Computed values

GGA-PBEsol gives orthorhombic IrTa in Pmma (remark: not checked against measurements; the lattice has imaginary phonons at 295 K in one or more functionals) a ballistic conductance per area (across the (001) plane) of 0.751 ×10¹⁵ S/m², a ballistic conductance per area (across the (100) plane) of 0.671 ×10¹⁵ S/m², a ballistic conductance per area (across the (010) plane) of 0.962 ×10¹⁵ S/m², a ballistic conductance per area (across the (110) plane) of 0.967 ×10¹⁵ S/m², a ballistic conductance per area (across the (101) plane) of 0.756 ×10¹⁵ S/m² and a ballistic conductance per area (across the (011) plane) of 0.978 ×10¹⁵ S/m². r2SCAN meta-GGA predicts that orthorhombic GaPtSc in Pnma (remark: not checked against measurements) has a ballistic conductance per area (across the (111) plane) of 0.580 ×10¹⁵ S/m² and a ballistic conductance per area (mean over all planes) of 0.554 ×10¹⁵ S/m².